Calculated properties

The (11-20) surface of Zr6FeBi2 (P-62m) (no spin) was studied in LDA, where its surface energy equals 1.46 J/m².
a (0 2 1)-oriented orthorhombic Dy2Ni3Si5 surface (No. 72) (spin polarization neglected) was studied in r2SCAN, where its surface energy equals 1.58 J/m².